With TPSS, we obtain for Pb substituting for Au in Ag3AuSe2 in I4132 (1 in 4) (remark: doubtful: it includes the strain energy of another functional's geometry) a substitution energy of 0.92 eV.
With DFT (LDA), we obtain for tetragonal InAu₂Ni in P4/mmm a density of states within about 0.4 eV of the Fermi level of 0.473 states/eV per atom.
Calculations on the (11-20) surface of RbCdIrCl6 in P312 (6.5 Å film) with DFT-HSE06 yield an electron affinity of 4.78 eV.
Calculations on AgSb3Te4 in I4/mmm with DFT-HSE06 yield a density of states within about 0.4 eV of the Fermi level of 0.377 states/eV per atom.
Calculations on the tetragonal ZnRh₅Fe₄ (110) surface in P4/mmm (d_slab = 8.4 Å) with HSEsol yield a net magnetic moment of 1.85 μB/atom.
With DFT-r2SCAN, we obtain for neutral F in an interstitial position (Fᵢ) in monoclinic BiLi₂SbTe₄ in P2/m (32 atoms per supercell, pure elements as reference) a formation energy of -2.40 eV.
Calculations on monoclinic Bi₂AuAg₂K₂Fr in C2/m with DFT-HSE06 yield a shear modulus (Hill average) of 9.48 GPa, a Young's modulus (Hill average) of 23.89 GPa, an energy of mixing from FrK2Au3Bi2 and FrK2Ag3Bi2 in the R-3m structure of -5.351 meV/atom, a Poisson's ratio (Hill average) of 0.260, a longitudinal speed of sound in a polycrystal of 2.094 km/s and a transverse speed of sound in a polycrystal of 1.192 km/s.
With DFT-r2SCAN, we obtain for hexagonal Al₃PtCo₂Zr₃ in P6̄2m a lattice constant a of 6.951 Å, a lattice constant c of 3.519 Å, a density of 7.528 g/cm³, a mean distance to the nearest neighbour of 2.615 Å and a shortest distance between two atoms of 2.534 Å.
Calculations on a neutral Cu-on-Zr antisite (Cu_{Zr}) in trigonal SnCuZr in P31m (27 atoms/cell) with DFT-PBEsol yield a density of states within about 0.4 eV of the Fermi level of 0.451 states/eV per atom.
With DFT-r2SCAN, we obtain for Cl substituting for As in chalcopyrite ZnGeAs2 in I-42d (1 in 16) a substitution energy of 0.79 eV.
With BEEF-vdW, we obtain for a Zr-on-Nb substitution (Zr_{Nb}) in β-W-type InNb₃ (site fraction 1/24) a density of states within about 0.4 eV of the Fermi level of 1.257 states/eV per atom.
With DFT-PBEsol, we obtain for the hexagonal CuHf₆As₂ (101̄0) surface in P6̄2m (d_slab = 6.3 Å) a work function of 3.96 eV.